According to transition-state theory on rev-vdW-DF2//r²SCAN+rVV10, bis(tert-butylimido)bis(dimethylamido)molybdenum adsorbed on a full inhibitor layer of bis(dimethylamino)dimethylsilane (bound by SiMe2(NMe2)2 + H* → SiC4H12N* + C2H7N; 2.1 per nm²) on amorphous SiO2 surface bearing 4.1 OH groups per nm² (cell footprint 1.45 nm²) (remark: not checked against measurements; one patch of a glass that a learned potential made; the slab has a lower form; with estimated vibrations) has a log10[k_des,mol (s⁻¹)] at 150 °C of 12.4.